DFT results

Compound; Symmetry; Case; Method; Remark; Result
Cu; Fm-3m, cubic; Cr_Cu at the unstable stacking fault along the 1/2[1-10] slip path on (110); RPBE on r²SCAN geometries; not checked against measurements; "ΔE_seg (site adjacent to the fault plane, nearest position, negative = segregation favored) 0.066 eV; minimum segregation energy among sites near the fault, negative if attractive -0.036 eV"
amorphous indium-zinc oxide (1:5 In:Zn); -; "O atom (bonded to 4 Zn; 2.95 Å from the defect) at an O vacancy holding one H (charge +1; as H on metal; the missing O was bonded to 4 Zn; nearest metals Zn at 2.0 Å, Zn at 2.1 Å, Zn at 2.2 Å, Zn at 2.6 Å and Zn at 3.6 Å)"; HSE06 on r²SCAN geometries; "such values missed their lab check; a learned potential made the glass; includes a lasting rearrangement of the glass"; C_Q (e²qQ/h) of ¹⁷O -2.06 MHz
gaseous Rh(CO)2; -; name: dicarbonylrhodium; binary-encounter-Bethe (BEB) theory on Hartree-Fock orbitals with an ωB97M-V threshold; "not checked against measurements; its ionization threshold is unsure; Hartree-Fock's electronic state may differ from DFT's"; "total electron-impact ionization cross section Q_ion(10 eV) 0.298 Å²; total electron-impact ionization cross section Q_ion(12 eV) 0.939 Å²; total electron-impact ionization cross section Q_ion(15 eV) 2.03 Å²; total electron-impact ionization cross section Q_ion(20 eV) 3.86 Å²; total electron-impact ionization cross section Q_ion(30 eV) 7.11 Å²; total electron-impact ionization cross section Q_ion(50 eV) 10.0 Å²"
removal of one fluorine atom from an isolated C2F6 molecule to leave C2F5; -; parent molecule: hexafluoroethane; ωB97M-V//ωB97X-D3(BJ); not checked against measurements; energy required to break the bond at T = 0 K 5.38 eV
O(2×1)/Mo(110) with threefold-hollow adsorption at θ_O = 0.5; -; "C atom (in C5H7O2; bonded to H and 2 C) of reacted acetylacetone (enol) (split into C5H7O2 (on Mo) and H (on Mo)), areal coverage of 0.89 per square nanometer"; RPBE ΔSCF on r²SCAN+rVV10 geometries; "not checked against measurements; other products may be lower"; core-level C 1s binding-energy shift (relative to C bonded to H and 2 C in gaseous Hacac, after adding the adsorbate-free surface's work function) -0.98 eV
Al; Fm-3m, cubic; Cu_Al-H_i pair, 108 atoms in the defect-free supercell; DFT-r2SCAN; "not checked against measurements; only an order of magnitude, with no vibrational entropy"; "log10 of the equilibrium association constant K = [XY]/([X][Y]) in dilute solution at 100 °C (pair and free-solute concentrations per host atom) 1.9; log10 of the equilibrium association constant K = [XY]/([X][Y]) in dilute solution at 400 °C (pair and free-solute concentrations per host atom) 1.7"
pristine (100) surface of TiN; -; "reaction Ru(tmm)(CO)3 → Ru(tmm)(CO)2* + CO* (Ru(tmm)(CO)3 = tricarbonyl(trimethylenemethane)ruthenium) at a full inhibitor layer of acetylacetone (enol) (bound by Hacac → C5H7O2* + ½ H2; 3.4 per nm²), 1.78 nm² supercell"; rev-vdW-DF2//r²SCAN+rVV10; "not checked against measurements; from a constrained structure, not a true saddle; its electronic state is in doubt"; transition-state energy relative to the adsorbed state 3.56 eV
alpha-quartz SiO2; P3221, trigonal; complex of a substitutional arsenic impurity at the silicon site and the hydrogen interstitial (As_Si–H_i), charge +1, spin 1/2, about C1 symmetry, nucleus: O with 2 Si at 1.60 to 1.61 Å, 4.13 Å from the atom with the most spin; r²SCAN on HSE06 geometries; "this charge is never the stable one; in a test radical the isotropic part was over 25% off the all-electron value"; "¹⁷O A_iso -6.17 MHz; anisotropic ¹⁷O hyperfine coupling constant b (A∥ = a + 2b) -2.88 MHz"
aqueous-phase oxidation of Ga(OH)2(H2O)-SbH2 (a model cluster for GaSb) with H2O2 at the Ga-Sb bond; -; microsolvated by 3 additional H2O, c(etchant) = 1 mol/L, oxidation in multiple steps; ωB97M-V/SMD//B3LYP-D4; "this method missed its lab check; probably too high, as this functional overestimates saddles with a long O-O bond; includes the metal's uptake of water; the metal may hold too few waters"; electronic energy of the second transition state relative to the separated reactants (Ga-O forms, Sb-O forms, Ga-Sb breaks and O-O breaks) 46.6 kJ/mol
β-Si3N4(0001) with 6.0 F and 6.0 NH per nm²; -; etch step (*N)2(*NH)SiF + HF(g) → (*N)2SiF2···*NH2 (HF adding across the Si-N back bond (to *NH)), 1.50 nm² cell; r²SCAN+rVV10; not checked against measurements; "energy change on adsorption of the intact reactant (negative if bound) -0.24 eV; E_rxn (product minus isolated reactants) 0.14 eV"
polar orthorhombic (Pca21) ZrO2 with Ce on 6.25% of the cation sites; -; (001) film at 0% biaxial strain, one quasi-random Zr30Ce2O64 cell, uniform polarization reversal with oxygen crossing the cation planes, through Pbcm; HSE06 on r²SCAN+rVV10 geometries; not checked against measurements; ferroelectric switching barrier 166.5 meV per formula unit
the gas-phase dissociative electron attachment e⁻ + GaCp → Ga + Cp⁻; -; -; PBE0-D3(BJ)//ωB97X-D3(BJ); not checked against measurements; thermochemical threshold Eth(0 K) 1.87 eV
ZnO(0001) (wurtzite, hydroxylated, 5.6 bridging OH/nm²); -; "surface Zn atom (bonded to 3 O, and to O of the adsorbate; 1.3 Å below the adsorbate-free surface's top heavy atom) beside intact adsorbed EtOH, areal coverage of 0.92 per square nanometer"; r²SCAN on r²SCAN+rVV10 geometries; "the slab has an unscreened polarization field; at best metastable, as a reacted form is lower; a bond of the surface opens"; "Q_Bader of Zn (ground state) 1.29 e; Zn Bader charge (core-hole state, incl. hole charge) 1.87 e"
a single Pt adatom on bare tetragonal W2N(001), of the β-Mo2N type; -; -; r²SCAN+rVV10; "this method missed its lab check on barriers; the slab's magnetism may be an artefact; the surface is metastable, as it has a lower form"; "surface migration energy by the hopping mechanism, easiest direction 1.577 eV; activation energy for adatom hopping in the second easiest direction 1.748 eV"
amorphous mixed oxide of indium, gallium and zinc in the atomic proportions 2:1:1; -; "O atom (bonded to 2 In, 1 Ga and 1 Zn; 3.58 Å from the defect) at an O vacancy holding one H (charge -1; as H on metal; the missing O was bonded to 3 In and 1 Zn; nearest metals Zn at 1.9 Å, In at 2.2 Å, In at 2.2 Å, In at 2.8 Å and Zn at 3.5 Å)"; LAK on r²SCAN geometries; "such values missed their lab check; a learned potential made the glass; it may ionize in a larger cell; metals trap two of the electrons, and in HSE06 such forms are almost never as stable as charge +1"; C_Q (e²qQ/h) of ¹⁷O 1.81 MHz
YAG (Y3Al5O12); -; nitrogen interstitial (N_i); DFT-r2SCAN; "the spin is unsure; a lower state may be missing"; "number of unpaired spins in charge state +3 0.0; number of unpaired spins in charge state +2 1; number of unpaired spins in charge state +1 0.0; number of unpaired spins in charge state 0 1; number of unpaired spins in charge state -1 0.0; number of unpaired spins in charge state -3 0.0"